compound & symmetry & system & theory & remark & result \\
\hline
4H-SiC & P63mc & B on Si's site next to Ga on Si's site, in its lowest form at each charge & HSE06 & not checked against measurements & charge-state transition level (0/1-) referenced to the VBM 0.53 eV; rate of change with pressure of E$_{T}$ − E$_{V}$ for the (0/-1) level -4 meV/GPa; d[E$_{C}$ − ε(0/-1)]/dP 7 meV/GPa \\
monoclinic HfO$_{2}$ & P2$_{1}$/c, #14 & complex formed by a Si dopant on a Hf site and a Zr dopant on a Hf site (SiHf–ZrHf), charge 0, atom: Si with 4 O at 1.64 to 1.73 Å, part of the defect & r2SCAN ΔSCF & such values missed their lab check; the frozen core may make Si's shifts 10 to 20% too large & Si 2p core-level binding energy shift relative to substitutional Si on the Hf site in charge state 0 -0.03 eV; Si 2p BE shift due to initial-state effects, relative to the Si-on-Hf defect at q = 0 -0.03 eV; final-state relaxation contribution to the Si 2p BE shift (reference: Si on the Hf sublattice at charge 0) 0.00 eV \\
a shorted capacitor of wurtzite Al0.67Sc0.33N (0001) between Ti-ended TiN(111) electrodes & - & 8 cation planes thick, ordered alloy with zigzag chains of the rarer cation, rock-salt TiN strained to fit the film, abrupt single-domain model, with Mo in place of the metal of the electrode's first plane at its top interface, polarized away from the top interface, at the interface that the polarization points toward & r2SCAN+rVV10 & not checked against measurements; the electrode is strained by up to 5.6%; an electrode reconstructed & vertical distance between the outermost film cations and the electrode's surface plane 2.57 Å; buckling of the interfacial electrode plane 0.27 Å; electrode Bader charge (half nearest the interface) 0.30 e/nm²; Bader atomic charge averaged over the film's outermost N atoms -2.23 e; z(outermost N) − z(outermost cations) in the film (z pointing outward) -0.50 Å \\
reaction Al(N(CH3)2)(dmap)* → Al(N(CH3)2)* + dmap* on Al-terminated Ni2Al3(10-11) & - & dmap: 1-dimethylamino-2-propoxide & r2SCAN+rVV10//rev-vdW-DF2 & this method puts whole depositions too far uphill & energy of reaction with all species adsorbed separately 0.20 eV \\
zinc-blende GaP & F-43m & Cd on Ga's site next to Te on P's site, in its lowest form at each charge & r2SCAN & not checked against measurements & minimum principal component of the elastic dipole tensor for q = 0 (positive = expansive) 11.4 eV; middle principal value of the elastic dipole tensor P$_{ij}$ at q = 0 (positive = expands the crystal) 13.8 eV; largest principal value of the elastic dipole tensor in charge state 0 (positive for lattice expansion) 13.8 eV \\
a shorted capacitor of polar (Pca21) Hf0.5Zr0.5O2 (001) between Mo(110) electrodes & - & 8 cation planes thick, ordered alloy, bcc Mo strained to fit the film, abrupt single-domain model, polarization counted from cubic fluorite, with 1/2 O added and 1/2 H added for each outermost cation at its top interface, at the bottom electrode & RPBE on r2SCAN+rVV10 geometries & the same calculation in r2SCAN+rVV10 missed its lab check; includes any change in the interface's bonding & n-type Schottky barrier for P away from the electrode relative to P toward it 0.06 eV \\
GaN & - & complex formed by a Li dopant on a Ga site and a Sn dopant on a Ga site (LiGa–SnGa), charge -1, Cs symmetry, local vibrational mode: the 3rd highest of 9, mostly of atoms other than the defect's Li & r2SCAN & may lie within the host's longitudinal optical band & wave number within the harmonic approximation 755 cm^-1 \\
Si-O bond-breaking step in wet etching of SiO$_{2}$ (modeled by the Si(OH)$_{2}$F-OSi(OH)$_{3}$ cluster) by liquid water & - & neat H₂O, associative path, 4 added explicit H₂O & LC-ωPBE-D3(BJ)/SMD//B3LYP-D4 & this method missed its lab check & Gibbs energy change ΔG for forming the prereaction complex from the separated reactants at 25 °C 7.4 kJ/mol; Gibbs free energy change at 25 °C from the separated reactants to transition state 1 (Si-O bond-forming step) 41.3 kJ/mol; free energy of intermediate 1 (adduct) at 25 °C with respect to the separated reactants 34.2 kJ/mol; G(TS2) − G(separated reactants) for H transfer at 25 °C 42.9 kJ/mol; relative Gibbs energy of the adduct INT2 (25 °C, separated reactants as zero) 43.0 kJ/mol; G(TS3, H transfer) − G(isolated reactants) at 25 °C 49.5 kJ/mol \\
reaction Ru(Me-amd)2(CO)2* → Ru(CH3NC(CH3)NCH2)(Me-amd)(CO)2* + H* on Ru/Si-terminated CsCl-type RuSi(110) & - & Me-amd: N,N'-dimethylacetamidinate & RPBE//rev-vdW-DF2 & the barrier may be too low, as DFT didn't follow the whole path & E$_{TS}$ relative to the gas-phase reactant 2.53 eV \\
α-cristobalite SiO$_{2}$(101) at a surface fluorine density of 4.9 nm⁻² & - & ligand transfer F* + Htfac → tfac* + HF (tfac = trifluoroacetylacetonate), which hands tfac to a top Si atom (originally bonded to 3 O and 1 F), 1.63 nm² slab cell & r2SCAN+rVV10 & - & oxygen-silicon distance in the transition-state geometry, for the bond that forms 1.69 Å; hydrogen-fluorine distance in the transition-state geometry, for the bond that forms 1.11 Å; H-O separation at the saddle point (bond broken in the reaction) 1.23 Å; F-Si separation at the saddle point (bond broken in the reaction) 2.14 Å; lower bound on the magnitude of the transition-state imaginary frequency 132 cm^-1 \\
Al$_{5}$Mo & R$\bar{3}$c, #167 & complex formed by an O interstitial defect and a missing Mo atom (O$_\text{i}$–v$_\text{Mo}$) & r2SCAN + defect scattering theory & not checked against measurements & orientationally averaged specific residual resistivity (dilute limit) 104 μΩ cm per at.%; dilute-limit defect resistivity per at.% for current along a 113 μΩ cm per at.%; Δρ$_{0}$,c per at.% in the dilute limit 87.0 μΩ cm per at.% \\
amorphous phase of In-Ga-Zn-O with 3:1:1 cation stoichiometry & - & O atom (neighbours Ga at 1.87 Å (which has 4 O), In at 2.19 Å (5 O), In at 2.26 Å (3 O), In at 2.29 Å (6 O); 2.47 Å from the defect) at an O vacancy with one H 2.7 Å away (charge -1; as H on metal; the missing O was bonded to 2 In and 1 Ga; the metals nearest to the vacant site are In at 1.5 Å, Ga at 1.7 Å, In at 2.9 Å, Zn at 3.2 Å and In at 3.3 Å) & HSE06 ΔSCF on r2SCAN geometries & not checked against measurements; a learned potential made the glass; metals trap two of the electrons, and in HSE06 such forms are almost never as stable as charge +1; includes a lasting rearrangement of the glass; without the cell's charged background, about 0.2 eV higher per unit of positive charge & O 1s core-level shift (CLS) from the mean O binding energy in the pristine film 0.61 eV \\